Calculated properties

Calculations on a C atom (in C2H8NOSi; bonded to 3 H and N; one of 2 alike) of the adsorbed product of the step O-SiH(NMe2)2* + H2O → O-SiH(NMe2)(OH)* + HNMe2 (earlier: SiH(NMe2)3 binds at O-H and loses NMe2 as HNMe2) on α-cristobalite SiO2(101) with 4.9 single silanols per nm² (coverage 0.61 per nm²) with r2SCAN ΔSCF on r2SCAN+rVV10 geometries (remark: not checked against measurements; the product may have lower forms) yield a core-level C 1s binding-energy shift (relative to C bonded to 3 H and N in gaseous SiH(NMe2)3) of 0.16 eV.